DFT results

Compound, Space group, Method, Unscreened free-carrier plasma energy ħω_p [eV], Unscreened plasma energy (minimum over polarisation directions) [eV], Lowest plasmon frequency [eV], Solar energy absorption of an opaque layer [%], Luminous transmittance T_lum for a 10 nm thin film [%], Spectral extent of optical hyperbolicity [eV]
orthorhombic MgRh2P, "Cmcm, orthorhombic", r²SCAN, 4.12, 3.07, 20.99, 48, 34, 0.00